Calculated properties

Al5B2P7 (space group Cm), v_Al^{×} (site 1 of 3), 28-atom supercell, referenced to the pure elements
functional: r²SCAN
formation energy: 3.80 eV

BAlSb2 (space group R3m), neutral Al vacancy, 28-atom cell, from the pure elements
functional: r²SCAN
formation energy: 1.07 eV

InGa3N4 (space group P6_3mc), N_i^{×}, 48-atom supercell, referenced to the pure elements
functional: PBEsol
formation energy: 3.58 eV

Ir2NiSi6 (space group C2/m), v_Ni^{×}, 36-atom supercell, referenced to the pure elements
functional: RPBE
remark: doubtful: it includes the strain energy of another functional's geometry
formation energy: 2.29 eV

MoVSeTe3 (space group P3m1), Mo_Te^{×} (site 3 of 3), 24-atom supercell, referenced to the pure elements
functional: LDA
remark: doubtful: it includes the strain energy of another functional's geometry
formation energy: 4.47 eV

rubidium fluoroborate (space group Cmcm), v_F^{×} (site 2 of 2), 36-atom supercell, referenced to the pure elements
functional: r²SCAN
remark: doubtful: it includes the strain energy of another functional's geometry
formation energy: 6.65 eV

TaSn4S10 (space group P-3m1), v_S^{×} (site 3 of 5), 45-atom supercell, referenced to the pure elements
functional: optB88-vdW
formation energy: 2.10 eV

InGaAl2O6 (space group R3), v_Al^{×} (site 1 of 2), 40-atom supercell, referenced to the pure elements
functional: LAK
remark: doubtful: it includes the strain energy of another functional's geometry
formation energy: 12.59 eV